At the r²SCAN level, the (100) surface of TaNiB2 [Pnma] (ending in 2 Ni over Ta and, on the other side, ending in Ta over B) shows a mean surface energy of 3.21 J/m² and a mean tensile surface stress averaged over directions of 3.2 N/m.

At the r²SCAN level, the (103) surface of UPd2Ge2 [I4/mmm] (ending in Pd over Ge) shows a work function of 4.20 eV.

At the r²SCAN level, Y on Al's site next to Y on Al's site in wurtzite AlN [P63mc] shows a binding energy (positive if they attract) (Y_Al(0) + Y_Al(+1) → Y_Al–Y_Al(+1)) of -0.08 eV and a binding energy (positive if they attract) (Y_Al(0) + Y_Al(0) → Y_Al–Y_Al(0)) of -0.14 eV.

According to r²SCAN, a Sc$_5$ZrNi$_4$(100) slab [P4/mmm] (top layer ZrNi$_4$, then 5 Sc) has a work function of 4.03 eV.

At the r2SCAN+rVV10 with HSE06 band edges level, a missing Mg atom (v$_\text{Mg}$) in MgGa$_2$Se$_2$S$_2$ [R-3m] shows a unpaired electrons (charge +2) of 0.00, a unpaired electrons (charge 0) of 0.00, a unpaired electrons (charge -1) of 1 and a unpaired electrons (charge -2) of 0.00.

According to DD-RSH-CAM, an Y atom occupying a Mo lattice site (Y$_\text{Mo}$) in 2H-moly disulfide (remark: further charges may be stable) has a transition level above valence band (0/-1) of 0.14 eV and a transition level below conduction band (0/-1) of 1.34 eV.

At the r2SCAN+rVV10 with HSE06 band edges level, a S-on-Sb antisite (S$_\text{Sb}$) in stibnite (diantimony trisulfide) (4c site (0.03, 0.25, 0.17), most favorable growth conditions for this defect) (remark: further charges may be stable) shows a formation energy with Fermi level at valence band top (charge +1) of 0.35 eV, a formation energy with Fermi level at valence band top (charge 0) of 0.99 eV and a formation energy with Fermi level at valence band top (charge -1) of 1.50 eV.

According to r2SCAN+rVV10 with HSE06 band edges, interstitial H (H$_\text{i}$) in NaSmSe$_2$ [R-3m] (in the growth limit that most favours this defect) has a formation energy with Fermi level at valence band top (charge +1) of 0.58 eV and a formation energy with Fermi level at valence band top (charge -1) of 3.41 eV.